{"formula": "indium zinc tin oxide glass (Zn/(In+Zn+Sn) = 0.32, Sn/(In+Zn+Sn) = 0.28)", "xc": "r2SCAN with HSE06's shift", "remark": "a learned potential made the glass", "refractive index at 633 nm": 2.108}
{"formula": "Sn₀.₃₄Ga₀.₂₈Zn₀.₂₆Si₀.₁₂O₁.₆ glass", "xc": "r2SCAN with HSE06's shift", "remark": "a learned potential made the glass", "refractive index at 633 nm": 1.916}
{"formula": "Zn₀.₃₅Ga₀.₃₂Al₀.₂₂Sn₀.₁₁O₁.₃₈ glass", "xc": "r2SCAN with HSE06's shift", "remark": "a learned potential made the glass", "refractive index at 633 nm": 1.899}
{"formula": "In₀.₆₉Zn₀.₂₃Ge₀.₀₈O₁.₄₃ glass", "xc": "r2SCAN with HSE06's shift", "remark": "a learned potential made the glass", "refractive index at 633 nm": 2.119}